Computed values

| Compound | Case | Method | Remark | Result |
|---|---|---|---|---|
| Ru in place of one Si atom 2.7 Å below the Si-terminated IrSi(011) surface | axes b < a < c | rev-vdW-DF2 | a whole plane shifted sideways, so it may depend on the slab's size | height of Ru relative to the top atomic plane of the clean surface -2.52 Å; displacement Δr of Ru from its nominal lattice site 0.17 Å; shortest Ru–Ir distance 2.44 Å; shortest Ru–Si distance 2.74 Å; partial charge on Ru from Bader analysis 0.30 e; Δr_max (host atoms) 0.44 Å |
| ruthenium incorporated at one Si lattice site 0.5 Å beneath the Si-terminated (112) surface of WSi2 (tetragonal) | - | rev-vdW-DF2 | - | height of Ru relative to the top atomic plane of the clean surface -0.19 Å; displacement Δr of Ru from its nominal lattice site 0.35 Å; shortest Ru–Si distance 2.35 Å; shortest Ru–W distance 2.71 Å; partial charge on Ru from Bader analysis -0.69 e; Δr_max (host atoms) 0.42 Å |
| substitutional ruthenium impurity on a host site 0.7 Å below the stepped (321) face of molybdenum | - | rev-vdW-DF2 | - | height of Ru relative to the top atomic plane of the clean surface -0.86 Å; displacement Δr of Ru from its nominal lattice site 0.12 Å; shortest Ru–Mo distance 2.53 Å; partial charge on Ru from Bader analysis -0.70 e; Δr_max (host atoms) 0.05 Å |
| Ni/Si-terminated NiSi(010) with one Ni atom 0.1 Å below the surface replaced by Ru | b < a < c setting | rev-vdW-DF2 | - | height of Ru relative to the top atomic plane of the clean surface 0.11 Å; displacement Δr of Ru from its nominal lattice site 0.24 Å; shortest Ru–Si distance 2.33 Å; shortest Ru–Ni distance 2.71 Å; partial charge on Ru from Bader analysis -0.80 e; Δr_max (host atoms) 0.15 Å |
| Ru in place of one Sc atom 2.6 Å below the Al/Sc-terminated Al3Sc(111) surface | - | rev-vdW-DF2 | - | height of Ru relative to the top atomic plane of the clean surface -2.98 Å; displacement Δr of Ru from its nominal lattice site 0.39 Å; shortest Ru–Al distance 2.55 Å; partial charge on Ru from Bader analysis -2.29 e; Δr_max (host atoms) 0.22 Å |
| ruthenium incorporated at one Si lattice site 4.4 Å beneath the Si-terminated (112) surface of MoSi2 (tetragonal) | Ru displaced from the lattice site after relaxation | rev-vdW-DF2 | - | height of Ru relative to the top atomic plane of the clean surface -3.25 Å; displacement Δr of Ru from its nominal lattice site 1.10 Å; shortest Ru–Si distance 2.39 Å; shortest Ru–Mo distance 2.49 Å; partial charge on Ru from Bader analysis -0.63 e; Δr_max (host atoms) 0.71 Å |
| Ru substituting for one Cu atom at a depth of 2.5 Å in Cu(110) | - | rev-vdW-DF2 | - | height of Ru relative to the top atomic plane of the clean surface -2.44 Å; displacement Δr of Ru from its nominal lattice site 0.03 Å; shortest Ru–Cu distance 2.49 Å; partial charge on Ru from Bader analysis -0.20 e; Δr_max (host atoms) 0.05 Å |